Simulation summary

Calculations on CB electrons in rhombohedral Nb4SnBa6O18 in R-3m with HSE06 + SOC yield a S (900 K, doping 1e+18 cm⁻³) of -840 μV K⁻¹, a S (900 K, doping 1e+19 cm⁻³) of -641 μV K⁻¹, a S (900 K, doping 1e+20 cm⁻³) of -443 μV K⁻¹ and a S (900 K, doping 1e+21 cm⁻³) of -244 μV K⁻¹.
With HSE, we obtain for hole-type charge carriers in monoclinic strontium gallate (SrGa2O4) in P2_1/c (remark: The holes are so heavy that they may hop rather than move in bands, which the calculation assumes) a S (900 K, doping 1e+18 cm⁻³) of 853 μV K⁻¹, a S (900 K, doping 1e+19 cm⁻³) of 655 μV K⁻¹, a S (900 K, doping 1e+20 cm⁻³) of 456 μV K⁻¹ and a S (900 K, doping 1e+21 cm⁻³) of 260 μV K⁻¹.
With r2SCAN + SOC, we obtain for electrons in Ruddlesden-Popper Sr2SnO4 in I4/mmm a S (900 K, doping 1e+18 cm⁻³) of -510 μV K⁻¹, a S (900 K, doping 1e+19 cm⁻³) of -314 μV K⁻¹ and a S (900 K, doping 1e+20 cm⁻³) of -138 μV K⁻¹.
With HSE06 + SOC, we obtain for CB electrons in orthorhombic ZnCaBaSb2 in Cmc2_1 a S (900 K, doping 1e+18 cm⁻³) of -92 μV K⁻¹, a S (900 K, doping 1e+19 cm⁻³) of -254 μV K⁻¹ and a S (900 K, doping 1e+20 cm⁻³) of -145 μV K⁻¹.
With r2SCAN + SOC, we obtain for hole-type charge carriers in orthorhombic ordered Hg0.5Zn0.5Te in Pmn2_1 (remark: The undoped crystal's own electrons and holes change the coefficient by 10 μV/K or more up to 10¹⁸ per cm³ at 600 K and up to 10¹⁹ at 900 K, and the second set's often at heavier doping and lower temperature too. Those values, of which some even have their sign reversed, hang on the gap, and on giving electrons and holes the same relaxation time. r2SCAN usually makes a gap too narrow. HSE06 gives these bands a gap of 0.72 eV) a S (900 K, doping 1e+18 cm⁻³) of -102 μV K⁻¹, a S (900 K, doping 1e+19 cm⁻³) of 295 μV K⁻¹, a S (900 K, doping 1e+20 cm⁻³) of 202 μV K⁻¹ and a S (900 K, doping 1e+21 cm⁻³) of 77 μV K⁻¹.
Calculations on CB electrons in rhombohedral WLa6O12 in R-3 with HSE06 + SOC (remark: The electrons are so heavy that they may hop rather than move in bands, which the calculation assumes) yield a S (900 K, doping 1e+18 cm⁻³) of -783 μV K⁻¹, a S (900 K, doping 1e+19 cm⁻³) of -584 μV K⁻¹, a S (900 K, doping 1e+20 cm⁻³) of -385 μV K⁻¹ and a S (900 K, doping 1e+21 cm⁻³) of -180 μV K⁻¹.
With HSE06 + SOC, we obtain for hole-type charge carriers in orthorhombic dicesium disulfide (Cs2S2) in Immm a S (900 K, doping 1e+18 cm⁻³) of 717 μV K⁻¹, a S (900 K, doping 1e+19 cm⁻³) of 519 μV K⁻¹, a S (900 K, doping 1e+20 cm⁻³) of 324 μV K⁻¹ and a S (900 K, doping 1e+21 cm⁻³) of 148 μV K⁻¹.
Calculations on CB electrons in fibrous red phosphorus in P-1 with HSE06 + SOC yield a S (900 K, doping 1e+18 cm⁻³) of -728 μV K⁻¹, a S (900 K, doping 1e+19 cm⁻³) of -529 μV K⁻¹, a S (900 K, doping 1e+20 cm⁻³) of -331 μV K⁻¹ and a S (900 K, doping 1e+21 cm⁻³) of -137 μV K⁻¹.
With r2SCAN + SOC, we obtain for hole-type charge carriers in monoclinic CdMg5S6 in C2/m a S (900 K, doping 1e+18 cm⁻³) of 742 μV K⁻¹, a S (900 K, doping 1e+19 cm⁻³) of 544 μV K⁻¹, a S (900 K, doping 1e+20 cm⁻³) of 352 μV K⁻¹ and a S (900 K, doping 1e+21 cm⁻³) of 188 μV K⁻¹.
Calculations on holes in CsMo3Se3 in P63/m with r2SCAN + SOC (remark: The undoped crystal's own electrons and holes change the coefficient by 10 μV/K or more up to 10²⁰ per cm³ at 300 K, up to 10²⁰ at 600 K and up to 10²⁰ at 900 K, and the second set's often at heavier doping and lower temperature too. Those values, of which some even have their sign reversed, hang on the gap, and on giving electrons and holes the same relaxation time. r2SCAN usually makes a gap too narrow. HSE06 gives these bands a gap of 0.02 eV) yield a S (900 K, doping 1e+18 cm⁻³) of -7 μV K⁻¹, a S (900 K, doping 1e+19 cm⁻³) of -7 μV K⁻¹ and a S (900 K, doping 1e+20 cm⁻³) of -9 μV K⁻¹.
With r2SCAN + SOC, we obtain for hole-type charge carriers in zeta-vanadium(V) oxide in C2/m (remark: The holes are so heavy that they may hop rather than move in bands, which the calculation assumes) a S (900 K, doping 1e+18 cm⁻³) of 782 μV K⁻¹, a S (900 K, doping 1e+19 cm⁻³) of 585 μV K⁻¹, a S (900 K, doping 1e+20 cm⁻³) of 386 μV K⁻¹ and a S (900 K, doping 1e+21 cm⁻³) of 187 μV K⁻¹.
With HSE06 + SOC, we obtain for hole-type charge carriers in triclinic AuPS4 in P-1 a S (900 K, doping 1e+18 cm⁻³) of 674 μV K⁻¹, a S (900 K, doping 1e+19 cm⁻³) of 476 μV K⁻¹, a S (900 K, doping 1e+20 cm⁻³) of 281 μV K⁻¹ and a S (900 K, doping 1e+21 cm⁻³) of 106 μV K⁻¹.
Calculations on hole-type charge carriers in cubic stannic oxide in Pa-3 with HSE06 + SOC yield a S (900 K, doping 1e+18 cm⁻³) of 889 μV K⁻¹, a S (900 K, doping 1e+19 cm⁻³) of 691 μV K⁻¹, a S (900 K, doping 1e+20 cm⁻³) of 492 μV K⁻¹ and a S (900 K, doping 1e+21 cm⁻³) of 294 μV K⁻¹.
Calculations on hole-type charge carriers in trigonal ZnGeSe2 in P3m1 with r2SCAN + SOC yield a S (900 K, doping 1e+18 cm⁻³) of 680 μV K⁻¹, a S (900 K, doping 1e+19 cm⁻³) of 489 μV K⁻¹, a S (900 K, doping 1e+20 cm⁻³) of 294 μV K⁻¹ and a S (900 K, doping 1e+21 cm⁻³) of 121 μV K⁻¹.
Calculations on hole-type charge carriers in L12 Ir3Ta with r2SCAN + SOC (remark: The undoped crystal's own electrons and holes change the coefficient by 10 μV/K or more up to 10²¹ per cm³ at 300 K, up to 10²¹ at 600 K and up to 10²¹ at 900 K, and the second set's often at heavier doping and lower temperature too. Those values, of which some even have their sign reversed, hang on the overlap, and on giving electrons and holes the same relaxation time) yield a S (900 K, doping 1e+18 cm⁻³) of -2 μV K⁻¹, a S (900 K, doping 1e+19 cm⁻³) of -2 μV K⁻¹, a S (900 K, doping 1e+20 cm⁻³) of -2 μV K⁻¹ and a S (900 K, doping 1e+21 cm⁻³) of -2 μV K⁻¹.
Calculations on holes in LiBa2ReN4 in P21/m with r2SCAN + SOC yield a S (900 K, doping 1e+18 cm⁻³) of 809 μV K⁻¹, a S (900 K, doping 1e+19 cm⁻³) of 611 μV K⁻¹, a S (900 K, doping 1e+20 cm⁻³) of 412 μV K⁻¹ and a S (900 K, doping 1e+21 cm⁻³) of 214 μV K⁻¹.
Calculations on CB electrons in triclinic Li2C6H4O8S2·2H2O in P-1 with HSE06 + SOC (remark: The electrons are so heavy that they may hop rather than move in bands, which the calculation assumes) yield a S (900 K, doping 1e+18 cm⁻³) of -753 μV K⁻¹, a S (900 K, doping 1e+19 cm⁻³) of -555 μV K⁻¹, a S (900 K, doping 1e+20 cm⁻³) of -356 μV K⁻¹ and a S (900 K, doping 1e+21 cm⁻³) of -149 μV K⁻¹.
With r2SCAN + SOC, we obtain for hole-type charge carriers in triclinic C12H10Cl2HgN2O4 in P-1 a S (900 K, doping 1e+18 cm⁻³) of 725 μV K⁻¹, a S (900 K, doping 1e+19 cm⁻³) of 527 μV K⁻¹, a S (900 K, doping 1e+20 cm⁻³) of 329 μV K⁻¹ and a S (900 K, doping 1e+21 cm⁻³) of 135 μV K⁻¹.
With r2SCAN + SOC, we obtain for electrons in Ba2Bi2O5 in P4/mmm (remark: The undoped crystal's own electrons and holes change the coefficient by 10 μV/K or more up to 10²⁰ per cm³ at 300 K, up to 10²⁰ at 600 K and up to 10²¹ at 900 K, and the second set's often at heavier doping and lower temperature too. Those values hang on the overlap, and on giving electrons and holes the same relaxation time. r2SCAN can close a real gap. HSE06 gives these bands no gap) a S (900 K, doping 1e+18 cm⁻³) of -33 μV K⁻¹, a S (900 K, doping 1e+19 cm⁻³) of -34 μV K⁻¹, a S (900 K, doping 1e+20 cm⁻³) of -38 μV K⁻¹ and a S (900 K, doping 1e+21 cm⁻³) of -46 μV K⁻¹.
Calculations on holes in tetragonal K2SnCl6 in P4/mnc with HSE06 + SOC yield a S (900 K, doping 1e+18 cm⁻³) of 836 μV K⁻¹, a S (900 K, doping 1e+19 cm⁻³) of 638 μV K⁻¹, a S (900 K, doping 1e+20 cm⁻³) of 440 μV K⁻¹ and a S (900 K, doping 1e+21 cm⁻³) of 244 μV K⁻¹.
With HSE06 + SOC, we obtain for hole-type charge carriers in trigonal AlBiTeO6 in P-31c a S (900 K, doping 1e+18 cm⁻³) of 664 μV K⁻¹, a S (900 K, doping 1e+19 cm⁻³) of 466 μV K⁻¹, a S (900 K, doping 1e+20 cm⁻³) of 276 μV K⁻¹ and a S (900 K, doping 1e+21 cm⁻³) of 129 μV K⁻¹.
With r2SCAN + SOC, we obtain for hole-type charge carriers in tetragonal ordered Mg0.25Hg0.75Se in I-42m (remark: The undoped crystal's own electrons and holes change the coefficient by 10 μV/K or more up to 10¹⁹ per cm³ at 600 K and up to 10²⁰ at 900 K, and the second set's often at heavier doping and lower temperature too. Those values, of which some even have their sign reversed, hang on the gap, and on giving electrons and holes the same relaxation time. r2SCAN usually makes a gap too narrow. HSE06 gives these bands a gap of 0.69 eV) a S (900 K, doping 1e+18 cm⁻³) of -111 μV K⁻¹, a S (900 K, doping 1e+19 cm⁻³) of 79 μV K⁻¹, a S (900 K, doping 1e+20 cm⁻³) of 292 μV K⁻¹ and a S (900 K, doping 1e+21 cm⁻³) of 142 μV K⁻¹.
Calculations on hole-type charge carriers in orthorhombic BeGeN2 in Pna2_1 with HSE06 + SOC yield a S (900 K, doping 1e+18 cm⁻³) of 753 μV K⁻¹, a S (900 K, doping 1e+19 cm⁻³) of 555 μV K⁻¹, a S (900 K, doping 1e+20 cm⁻³) of 359 μV K⁻¹ and a S (900 K, doping 1e+21 cm⁻³) of 176 μV K⁻¹.
Calculations on CB electrons in monoclinic dipotassium tungstate (K2WO4) in C2/m with HSE06 + SOC yield a S (900 K, doping 1e+18 cm⁻³) of -580 μV K⁻¹, a S (900 K, doping 1e+19 cm⁻³) of -383 μV K⁻¹, a S (900 K, doping 1e+20 cm⁻³) of -197 μV K⁻¹ and a S (900 K, doping 1e+21 cm⁻³) of -72 μV K⁻¹.
Calculations on hole-type charge carriers in monoclinic sodium tetratungstate (Na2W4O13) in C2/m with r2SCAN + SOC yield a S (900 K, doping 1e+18 cm⁻³) of 789 μV K⁻¹, a S (900 K, doping 1e+19 cm⁻³) of 592 μV K⁻¹, a S (900 K, doping 1e+20 cm⁻³) of 394 μV K⁻¹ and a S (900 K, doping 1e+21 cm⁻³) of 196 μV K⁻¹.
With r2SCAN + SOC, we obtain for hole-type charge carriers in tetragonal Hf3GeO8 in I-42m a S (900 K, doping 1e+18 cm⁻³) of 855 μV K⁻¹, a S (900 K, doping 1e+19 cm⁻³) of 657 μV K⁻¹, a S (900 K, doping 1e+20 cm⁻³) of 459 μV K⁻¹ and a S (900 K, doping 1e+21 cm⁻³) of 263 μV K⁻¹.
With HSE06 + SOC, we obtain for CB electrons in orthorhombic lanthanum metaphosphate (LaP3O9) in C222_1 a S (900 K, doping 1e+18 cm⁻³) of -580 μV K⁻¹, a S (900 K, doping 1e+19 cm⁻³) of -383 μV K⁻¹, a S (900 K, doping 1e+20 cm⁻³) of -198 μV K⁻¹ and a S (900 K, doping 1e+21 cm⁻³) of -64 μV K⁻¹.
With r2SCAN + SOC, we obtain for CB electrons in rhombohedral Sc6TeO12 in R-3 a S (900 K, doping 1e+18 cm⁻³) of -754 μV K⁻¹, a S (900 K, doping 1e+19 cm⁻³) of -556 μV K⁻¹, a S (900 K, doping 1e+20 cm⁻³) of -357 μV K⁻¹ and a S (900 K, doping 1e+21 cm⁻³) of -159 μV K⁻¹.
With r2SCAN + SOC, we obtain for holes in PrPdP in P63/mmc (remark: The undoped crystal's own electrons and holes change the coefficient by 10 μV/K or more up to 10²¹ per cm³ at 300 K, up to 10²¹ at 600 K and up to 10²¹ at 900 K, and the second set's often at heavier doping and lower temperature too. Those values, of which some even have their sign reversed, hang on the overlap, and on giving electrons and holes the same relaxation time. r2SCAN can close a real gap. In the DFT code and without spin-orbit coupling, HSE06 gives these bands no gap) a S (900 K, doping 1e+18 cm⁻³) of -14 μV K⁻¹, a S (900 K, doping 1e+19 cm⁻³) of -14 μV K⁻¹, a S (900 K, doping 1e+20 cm⁻³) of -13 μV K⁻¹ and a S (900 K, doping 1e+21 cm⁻³) of -8 μV K⁻¹.
Calculations on CB electrons in dolomite-type barium titanium borate with r2SCAN + SOC yield a S (900 K, doping 1e+18 cm⁻³) of -784 μV K⁻¹, a S (900 K, doping 1e+19 cm⁻³) of -586 μV K⁻¹, a S (900 K, doping 1e+20 cm⁻³) of -388 μV K⁻¹ and a S (900 K, doping 1e+21 cm⁻³) of -199 μV K⁻¹.
Calculations on CB electrons in rhombohedral GaInO3 in R-3 with r2SCAN + SOC yield a S (900 K, doping 1e+18 cm⁻³) of -442 μV K⁻¹, a S (900 K, doping 1e+19 cm⁻³) of -249 μV K⁻¹ and a S (900 K, doping 1e+20 cm⁻³) of -92 μV K⁻¹.
With HSE06 + SOC, we obtain for holes in Ba2VO2F5 in P-1 (remark: The holes are so heavy that they may hop rather than move in bands, which the calculation assumes) a S (900 K, doping 1e+18 cm⁻³) of 803 μV K⁻¹, a S (900 K, doping 1e+19 cm⁻³) of 605 μV K⁻¹, a S (900 K, doping 1e+20 cm⁻³) of 406 μV K⁻¹ and a S (900 K, doping 1e+21 cm⁻³) of 205 μV K⁻¹.